First-principles data

With DFT-PBEsol, we obtain for a single Bi adatom at a close-packed step of Mo(110) (remark: the same calculation in r2SCAN+rVV10 missed its lab check on barriers) a hopping barrier on the upper terrace of 0.513 eV, a hopping barrier along the step's foot of 0.409 eV, a barrier for descending the step by a hop, from its upper edge of 0.832 eV, a Ehrlich-Schwoebel barrier by a hop (descent saddle less terrace saddle) of 0.568 eV, a barrier for descending the step by exchange, from its upper edge of 1.039 eV and a Ehrlich-Schwoebel barrier by exchange (descent saddle less terrace saddle) of 0.774 eV.